Calculated properties

Task: estimate the r²SCAN+rVV10 result for one triplet O2 molecule in amorphous SiOCN with 11% H (modelled as Si40O40N18C10H14) (at one cell's bottleneck, in a ring of 7 Si, 2 N and 5 O atoms, centred 1.73 Å from the nearest atom of the undisturbed glass, closest contact O to O 2.37 Å, at the transition state) (remark: the glass is a bond-switching model; the search can miss sites where the gas takes an electron or reacts).
Answer: net molecular charge (Bader) -0.05 e, spin moment on the molecule normalized to the free-molecule value 0.97, length of the intramolecular bond (r_intra) 1.226 Å, Δr_max of the host atoms 1.41 Å and glass strain energy 0.76 eV